When a (1 1 0)-oriented surface of GdHg [Pm-3m, cubic] (15.7 Å thick film) is calculated with PBEsol, the density of states N(E) averaged over approximately EF ± 0.2 eV is 1.471 states/eV per atom, the spin polarization P close to the Fermi level is -5.59 % and the largest on-site spin moment is 7.210 μ_B.